Calculated properties

Pb3Si2 (R-3m, rhombohedral)
functional: DFT-r2SCAN
theoretical density: 6.997 g/cm3
nearest-neighbor distance averaged over all atoms: 2.623 Å
length of lattice vector a: 4.471 Å
c-axis length: 55.76 Å
mean distance d_avg of the 4 nearest atoms from the Pb site: 2.820 Å

MnPtSe4 (P-1, triclinic)
functional: r²SCAN+rVV10
bulk modulus K: 42 GPa

HgNO2 (P21/c, monoclinic)
functional: HSE06+D3(BJ)
remark: doubtful: it relaxed to a cell whose proportions differ from the given one's by over 8%
calculated band gap Eg: 3.5 eV

Au2AgZn (P4/mmm, tetragonal), at 9 GPa
functional: DFT-HSE06
frequency of the lowest Γ-point optical mode (negative values denote imaginary frequencies): 77.19 cm-1

AgIn2PSe2 (I-4m2)
functional: optPBE-vdW
remark: without LO-TO splitting
highest-frequency Γ mode without LO–TO splitting: 292 cm-1

CsYCdBr6 (P312)
functional: DFT-r2SCAN
length of lattice vector a: 7.224 Å
c-axis length: 8.182 Å
theoretical density: 3.654 g/cm3
nearest-neighbor distance averaged over all atoms: 2.889 Å

SrSnS2 (Pm)
functional: PET-OMat-S (machine-learned potential)
enthalpy of formation: -1.3 eV per atom

LiMgBO3 (P-1, triclinic)
functional: DFT-r2SCAN
enthalpy of formation: -2.7 eV per atom